Computed values

1. Ag-decorated Σ5(001) twist GB in fcc-Ir, substitutional at Ir site, 2.71 solute atoms/nm²: PBEsol + Landauer transport (remark: the same calculation in r2SCAN missed its lab check on pure metals' clean boundaries; may not be converged) specific resistance added to the clean boundary's 0.149 fΩ m², specific resistance 0.750 fΩ m², mean electron reflection probability 60.5 %, Landauer conductance per area 0.8063 ×10¹⁵ S/m²